| formula | symmetry | theory | remark | Pugh ratio (K/G) | compressional wave velocity [km s⁻¹] | shear wave velocity [km s⁻¹] | average sound velocity [km s⁻¹] | Debye characteristic temperature [K] | κL,min [W m-1 K-1] |
|---|---|---|---|---|---|---|---|---|---|
| Ba₂(C₂O₄)₂·7H₂O | C2/c | r2SCAN+rVV10 | - | 3.13 | 4.58 | 2.17 | 2.44 | 340 | 1.1 |
| Ca₇Sb₃O₂ | I4/mmm | DFT (r2SCAN) | metallic, and in good metals electrons carry most of the heat | 1.68 | 5.00 | 2.88 | 3.20 | 329 | 0.72 |